First-principles data

Bi2Eu (I4_1/amd, no. 141) by r2SCAN+rVV10 → net magnetic moment μ 0.0 μ_B/atom
VHfCe2N5 (Cmc2_1, no. 36) by DFT (r2SCAN) → net magnetic moment μ 0.2 μ_B/atom
RuRb4O4 (I4/m, no. 87) by DFT (r2SCAN) → net magnetic moment μ 0.0 μ_B/atom
Ru4VTa3 (Pmmm, no. 47) by DFT (r2SCAN) → net magnetic moment μ 0.0 μ_B/atom
MnSc2TeO8 (Cmmm) by r2SCAN+U → net magnetic moment μ 0.0 μ_B/atom
HfPu3Rb4S8 (R-3m, no. 166) by r2SCAN+rVV10 → net magnetic moment μ 1.0 μ_B/atom
Fe2MgKCl8 (C2/m, no. 12) by r2SCAN+U+rVV10 → net magnetic moment μ 0.8 μ_B/atom
Pt2PuSi2 (P4/nmm, no. 129) by DFT (r2SCAN) → net magnetic moment μ 0.0 μ_B/atom
PuCs2I4Cl2 (C2/m, no. 12) by r2SCAN+rVV10 → net magnetic moment μ 0.0 μ_B/atom
MnV8 (I4/mmm, no. 139) by DFT (r2SCAN) → net magnetic moment μ 0.1 μ_B/atom
ZnFe3P4O14 (P2_1/c, no. 14) by r2SCAN+U → net magnetic moment μ 0.2 μ_B/atom
Pd2FeF8 (C2/m, no. 12) by r2SCAN+U → net magnetic moment μ 0.0 μ_B/atom
FeY2B (R3m, no. 160) by r2SCAN+rVV10 → net magnetic moment μ 0.3 μ_B/atom
Li8SbS6 (R-3) by DFT (r2SCAN) → net magnetic moment μ 0.0 μ_B/atom
EuCuSeF (P4/nmm) by DFT (r2SCAN) → net magnetic moment μ 1.8 μ_B/atom
NiFeV4O12 (C2) by r2SCAN+U → net magnetic moment μ 0.3 μ_B/atom